Calculated properties

Crystal  Case  Method  Remark  Binding-energy shift of the N 1s photoemission peak from its position in the defect-free material [eV]
GaN  As substitutional on Ga, charge +2, atom: N with 1 As at 1.83 Å and 3 Ga at 2.04 to 2.05 Å, 1.8 Å from the defect  PBEsol ΔSCF on r2SCAN geometries  such values missed their lab check  1.76